Q: What does PBEsol give for Lu2Ni8ZnAu [P-4m2] (on the lattice of Sc2Ni8ZnAu)?
A: The density of electronic states g(E) within roughly 0.4 eV on either side of the Fermi level is 0.878 states/eV per atom.

Q: What does TM give for In₃Rh₂Ru [I4/mmm] (+1.5% equibiaxial strain in (001))?
A: The density of electronic states g(E) within roughly 0.4 eV on either side of the Fermi level is 0.348 states/eV per atom.

Task: estimate the r²SCAN+D3(BJ) result for Ti₄Se₆TeS [P1].
Answer: density of electronic states g(E) within roughly 0.4 eV on either side of the Fermi level 0.293 states/eV per atom

Task: estimate the r²SCAN-L result for YBa2Ag3O6 [P4/mmm].
Answer: density of electronic states g(E) within roughly 0.4 eV on either side of the Fermi level 0.119 states/eV per atom